Simulation summary

Q: What does r2SCAN+U give for LiNiAsO4 (space group Pnma) (at 300 K)?
A: The κph is 4.6 W/mK, the κ_lat without phonon-isotope scattering is 4.7 W/mK, the phonon thermal conductivity for a grain size of 100 nm is 3.4 W/mK, the lattice component of thermal diffusivity is 1.6 mm²/s, the isochoric heat capacity Cv is 2.89 MJ/(m³ K) and the Cv-weighted anharmonic phonon linewidth as % of frequency is 4.5.

Task: estimate the r²SCAN result for triclinic Ba2Cu2AlF12 (space group P-1) (T = 300 K).
Answer: lattice thermal conductivity κL in the a direction 1.9 W/mK, b-axis lattice thermal conductivity 1.7 W/mK and lattice thermal conductivity along [001] 1.7 W/mK

Task: estimate the r2SCAN+rVV10 result for Ca3P2 (space group Ia-3) (at 300 K).
Answer: κph 4.5 W/mK, κ_lat without phonon-isotope scattering 4.8 W/mK, phonon thermal conductivity for a grain size of 100 nm 2.9 W/mK, lattice component of thermal diffusivity 3.5 mm²/s, isochoric heat capacity Cv 1.28 MJ/(m³ K) and Cv-weighted anharmonic phonon linewidth as % of frequency 0.96

Q: What does r2SCAN+U give for VB2O4 (space group C2/c) (at 600 K)?
A: The κph is 19 W/mK, the κ_lat without phonon-isotope scattering is 19 W/mK, the phonon thermal conductivity for a grain size of 100 nm is 13 W/mK, the lattice component of thermal diffusivity is 4.4 mm²/s, the isochoric heat capacity Cv is 4.22 MJ/(m³ K) and the Cv-weighted anharmonic phonon linewidth as % of frequency is 1.3.

Task: estimate the r2SCAN+U result for orthorhombic ZnFeRhO4 (space group Imma) (T = 600 K).
Answer: lattice thermal conductivity κL in the a direction 11 W/mK, b-axis lattice thermal conductivity 13 W/mK and lattice thermal conductivity along [001] 9.6 W/mK

Q: What does r2SCAN+rVV10 give for tetragonal ordered CaTe0.2Se0.8 (space group I4/m) (T = 600 K)?
A: The κph is 3.9 W/mK, the κ_lat without phonon-isotope scattering is 4.0 W/mK, the phonon thermal conductivity for a grain size of 100 nm is 2.7 W/mK, the lattice component of thermal diffusivity is 2.6 mm²/s, the isochoric heat capacity Cv is 1.51 MJ/(m³ K) and the Cv-weighted anharmonic phonon linewidth as % of frequency is 2.8.

Q: What does r2SCAN+rVV10 give for tetragonal Mg4TeSe2S (space group P-4m2) (T = 600 K)?
A: The lattice thermal conductivity κL in the a direction is 5.0 W/mK, the b-axis lattice thermal conductivity is 5.0 W/mK and the lattice thermal conductivity along [001] is 2.9 W/mK.

Task: estimate the r2SCAN+rVV10 result for orthorhombic BaCu2SnSe4 (space group Ama2) (T = 300 K).
Answer: lattice thermal conductivity κL in the a direction 1.3 W/mK, b-axis lattice thermal conductivity 1.1 W/mK and lattice thermal conductivity along [001] 1.5 W/mK

Task: estimate the r2SCAN+rVV10 result for orthorhombic CaY2Te4 (space group Imma) (T = 600 K).
Answer: lattice thermal conductivity κL in the a direction 2.0 W/mK, b-axis lattice thermal conductivity 1.4 W/mK and lattice thermal conductivity along [001] 1.8 W/mK

Q: What does r²SCAN give for monoclinic Sr2BiRuO6 (space group P2_1/c) (T = 300 K)?
A: The lattice thermal conductivity κL in the a direction is 1.4 W/mK, the b-axis lattice thermal conductivity is 1.4 W/mK and the lattice thermal conductivity along [001] is 1.4 W/mK.

Q: What does r²SCAN give for orthorhombic LaGaOSe2 (space group Pca2_1) (T = 600 K)?
A: The κph is 2.0 W/mK, the κ_lat without phonon-isotope scattering is 2.0 W/mK, the phonon thermal conductivity for a grain size of 100 nm is 1.6 W/mK, the lattice component of thermal diffusivity is 1.1 mm²/s, the isochoric heat capacity Cv is 1.84 MJ/(m³ K) and the Cv-weighted anharmonic phonon linewidth as % of frequency is 3.7.

Q: What does r²SCAN give for Ag2CdGeS4 (space group Pna21) (at 300 K)?
A: The lattice thermal conductivity κL in the a direction is 0.44 W/mK, the b-axis lattice thermal conductivity is 0.50 W/mK and the lattice thermal conductivity along [001] is 0.48 W/mK.